Compound; Space group; System; Functional; Theoretical band gap [eV]
Nb3AsP2; Imm2; [100] axis strained uniaxially by +1%; PBE; 0.00
T′-phase CuPr2O4; -; biaxially strained by +1.6% in the (001) plane; r2SCAN; 0.00